We ran r²SCAN on cubic Ru3ZrB (Pm-3m) and found that its states at the Fermi level is 0.42 per eV per atom.

We ran r2SCAN+rVV10 on tetragonal Al2GeTe (I-42d) and found that its bulk modulus is 57 GPa.

We ran r2SCAN+U on monoclinic SnNiCu2O4 (P2/m) and found that its bulk modulus is 148 GPa.

We ran r²SCAN on monoclinic Al4Zn2Ca3 (C2/m) and found that its resistivity times mean free path along worst axis is 37.1 ×10⁻¹⁶ Ω m².

We ran r²SCAN on orthorhombic Ga6Mn6Zr (Imm2) and found that its states at the Fermi level per eV per atom of its element (Zr 4d) is 0.64, its states at the Fermi level per eV per atom of its element (Mn 3d) is 0.49, its states at the Fermi level per eV per atom of its element (Ga 4s) is 0.030 and its states at the Fermi level per eV per atom of its element (Ga 4p) is 0.20.

We ran r²SCAN on monoclinic Bi2Sc4PSe (P2/m) and found that its nearest neighbours (Sc–P) is 2.68 Å, its nearest neighbours (Sc–Se) is 2.78 Å and its nearest neighbours (Sc–Bi) is 2.93 Å.

We ran r²SCAN on monoclinic YAsO3 (P2_1/m) and found that its field gradient Vzz (Y) is 5.15 ×10²¹ V/m², its field gradient's asymmetry (Y) is 0.83, its field gradient Vzz (As) is -27.2 ×10²¹ V/m², its field gradient's asymmetry (As) is 0.13, its quadrupole coupling size (As) is 204 MHz and its highest NQR line (As) is 102 MHz.

When triclinic CAs2O5 (P1) is calculated with r2SCAN+rVV10, the hole mass (at 9° from [1−10]) is 0.78 m_e and the hole mass (at 14° from [110]) is 5.4 m_e.